DFT results

The etch step O3(g) → O (on 2 C) + O2 (near the surface, with no covalent bond to it) (O3 breaking its O-O bond) on free sheet of graphene (1.30 nm² cell) was studied in RPBE//r2SCAN+rVV10 (remark: not checked against measurements; its electronic state is in doubt), where its ΔE‡ relative to the adsorbed state equals 1.08 eV, its energy of the transition state relative to the isolated reactants equals 1.00 eV and its Ea,rev equals 1.13 eV.
Within PBE0-D3(BJ)/SMD//B3LYP-D4 with 12 explicit outer waters, C4H2O4²⁻ binding to [In(H2O)6]³⁺ in water to give [In(C4H3O4)(OH)(H2O)4]⁺ with release of H2O (ligand, in any protonation state: maleate) (remark: the same calculation in ωB97M-V/SMD missed its lab check; the method's mean absolute error on like measurements is 2.2 log units) is found to have a decadic logarithm of the complexation constant at 25 °C of 5.8.
An N atom (bonded to 2 C and Zr, and to Zn of the surface) of intact adsorbed ZrCp(NMe2)3 on bare amorphous InGaZnO4 (coverage 0.86 per nm²) was studied in PBEsol ΔSCF on r2SCAN+rVV10 geometries (remark: not checked against measurements; one small patch, and a learned potential made the glass; at best metastable, as a reacted form is lower), where its N 1s core-level shift (CLS) referenced to N with 2 C and one Zr as bonded neighbors in an isolated ZrCp(NMe2)3 molecule equals 1.55 eV.
Within r2SCAN+rVV10 with HSE06 band edges, a C dopant on a Sb site (C_Sb) in rhombohedral antimony telluride (remark: a charge may not be stable; this method missed its lab check) is found to have a highest stable charge state of 1 e.
AlMe2Cl adsorbed on amorphous HfO2 with 6.7 F per nm² (coverage 0.84 per nm², intact) was studied in RPBE-D3//r2SCAN+rVV10 (remark: not checked against measurements; one small patch, and a learned potential made the glass; counts from the monomer, though the vapour can be largely dimers; the surface is metastable, as it has a lower form), where its E_ads (negative for stable adsorption) equals -1.61 eV.
Within HSE06 on r2SCAN geometries, one impact of a neutral 35 eV Ar atom on Si(100)-(2×1), with one F on each dimer atom (incident along the normal, on a line that passes 1.31 Å from Si 2.5 Å below the top and 0.63 Å from Si 3.9 Å below the top, slab at 0 K, at the moment of the greatest force on the projectile) (remark: not checked against measurements; one trajectory, not a mean) is found to have a relative potential energy (reference: substrate at rest, projectile far from the surface) of 18.54 eV.
Within r2SCAN+rVV10, the reaction HfCp(NMe2)3 → Hf(C5H5)(NMe2)2* + NMe2* (HfCp(NMe2)3 = (cyclopentadienyl)tris(dimethylamido)hafnium) on amorphous TiO2 with 4.1×10¹⁴ OH/cm² (surface cell area 1.46 nm²) (remark: this method missed its lab check on barriers; a higher saddle may lie on the way; one patch of a glass that a learned potential made; the adsorbed molecule has a nearly broken bond) is found to have a ΔE‡ (from the adsorbed state) of 0.16 eV.
Within ωB97X-D3(BJ), the first-order saddle point on the gas-phase protolysis pathway from MoF5 + HCl to MoClF4 + HF (doublet pathway) is found to have a Mo-F distance (breaking bond) of 2.04 angstrom, a MBO of the breaking Mo–F bond of 0.52, a H-Cl distance (breaking bond) of 1.48 angstrom, a MBO of the breaking H–Cl bond of 0.58, an incipient Mo–Cl bond distance of 2.54 angstrom and a Mayer bond order of the forming Mo-Cl bond of 0.62.
The reaction [C4H10O3P]* + Ru(PhEt)(Et-chd) → [C4H10O3P]Ru(PhEt)* + Et-chd (Ru(PhEt)(Et-chd) = (1-ethyl-1,4-cyclohexadiene)(ethylbenzene)ruthenium) at a full inhibitor layer of butylphosphonic acid (bound by BuPO3H2 + OH* → PC4H10O3* + H2O; 3.4 per nm²), less one molecule per cell, on amorphous SiO2 with 4.1×10¹⁴ OH/cm² (surface cell area 1.45 nm²) was studied in r2SCAN+rVV10 (remark: not checked against measurements; from a constrained structure, not a true saddle; one patch of a glass that a learned potential made; the constraint may raise the top; the products lie above the transition state; the slab has a lower form), where its apparent barrier (transition state vs. separated reactants) equals 1.55 eV.
The band of the skeletal bend at B bonded to two F and Ru (the higher in wavenumber of 2 such; one mode per cell) at the reacting site before the step F* + BF2* → BF3 (earlier: BF3 dissociates at its bond to F) on Ru(0001) with no preadsorbed species (1.0 nm² surface cell) was studied in r2SCAN+rVV10 (remark: not checked against measurements), where its IR intensity per cell from the dynamic dipole normal to the surface equals 12 km/mol.
Within PBEsol, hexagonal wurtzite AlN containing yttrium on 8.33% of cation sites, arranged as whole columns along [0001] (variable-cell relaxation to zero stress, Al44Y4N48 supercell, single-domain state) (remark: not checked against measurements) is found to have an e33 of 1.64 C/m², an e31 of -0.66 C/m², an e15 of -0.40 C/m² and an e31,f piezoelectric coefficient of a substrate-clamped film of -1.21 C/m².
the gas-phase dissociative electron attachment e⁻ + WO2H(OiPr) → W(O)H(OiPr)⁻ + O was studied in PBE0-D3(BJ)//ωB97X-D3(BJ) (remark: not checked against measurements), where its thermochemical reaction threshold ΔE(0 K) equals 6.33 eV.
An In atom (bonded to 5 O; 3.21 Å from the defect) at interstitial H (charge -1; as H on metal; nearest metals Zn at 1.7 Å, In at 2.0 Å, Ga at 2.5 Å, Zn at 3.0 Å and In at 3.1 Å) in a-In–Ga–Zn–O with cation ratio In:Ga:Zn = 4:2:3 was studied in r²SCAN (remark: not checked against measurements; a learned potential made the glass; usually not the lowest form at this charge; includes a lasting rearrangement of the glass; without the cell's charged background, about 0.2 eV higher per unit of positive charge; with the core hole its sign may differ), where its initial-state In 1s core-level shift (CLS) from the mean In binding energy in the defect-free film equals -0.08 eV and its initial-state chemical shift of the In 1s XPS binding energy from the same atom's defect-free value equals 0.02 eV.
Within rev-vdW-DF2, the (110) surface of ZrAl3 (space group I4/mmm) (outer planes as cut: Al2Zr2/Al4/Al2Zr2/Al4 at depths of 0.0/1.4/2.8/4.3 Å, axes: 4.0 × 4.0 × 17.3 Å) (remark: not checked against measurements) is found to have an E_surf (at mid-range chemical potentials) of 2.16 J/m², an E_surf (Al-poor limit) of 2.04 J/m² and an E_surf (Al-rich limit) of 2.28 J/m².
the gas-phase reaction InMe2(acac) → InMe2 + acac (acac: acetylacetonato) was studied in ωB97M-V//PBE0-D3(BJ) (remark: not checked against measurements), where its BDE at 298 K equals 399.9 kJ/mol, its reaction free energy at 298 K and 1 bar equals 339 kJ/mol, its reaction free energy at 500 K and 1 bar equals 296 kJ/mol and its reaction free energy at 700 K and 1 bar equals 254 kJ/mol.
Within LAK with a full core hole on r2SCAN geometries, an O atom (neighbours Ga at 1.92 Å (which has 5 O), Zn at 2.00 Å (4 O), In at 2.04 Å (5 O)) in amorphous In-Ga-Zn oxide (In:Ga:Zn = 2:1:2) (defect-free, quenched sample 2, 1 eV broadening, energy scale calibrated to ZnO's measured peak) (remark: not checked against measurements; a learned potential made the glass) is found to have an O K-edge absorption cross section at the 1st of 4 peaks of 1.13 Mb, an O K-edge absorption cross section at the 2nd of 4 peaks of 0.46 Mb, an absolute height of the 3rd of 4 oxygen K-edge absorption peaks of 0.47 Mb and an O K-edge XAS intensity at the top of peak 4 of 4 (as a cross section) of 0.52 Mb.